Crystal & Symmetry & Case & Functional & Result \\
\hline
MgCu6Zn6 & P6/mmm & - & hybrid DFT (HSE06) & computed electronic band gap 0.00 eV \\
PdF5 & C2/c, no. 15 & - & r2SCAN+D3(BJ) & N(E) within ~0.4 eV of E_F 0.845 states/eV per atom \\
LaRh2P2 & P3221, no. 154 & neutral P self-interstitial (P_i), 30-atom cell & HISS & N(E) within ~0.4 eV of E_F 0.320 states/eV per atom \\
Pd8GaTe2 & P-1 & (010) surface, 12.0 Å film & DFT (PBEsol) & N(E) within ~0.2 eV of E_F 0.533 states/eV per atom \\
Sc7Cl12 & R-3, no. 148 & In-on-Sc substitution (In_Sc) (6-fold site), 1 in 14 & r2SCAN+SOC & substitution energy 2.19 eV \\
Ba3Hf2O7 & I4/mmm, no. 139 & - & DFT (PBEsol) & conduction-band effective mass 0.49 m_0 \\
Tl2Cu2ZrS4 & C2/m, no. 12 & (010)-oriented surface, 3.7 Å film & DFT (LDA) & electron affinity χ 4.50 eV \\
BaHg2 & Imma & - & DFT (r2SCAN) & N(E) within ~0.4 eV of E_F 0.707 states/eV per atom \\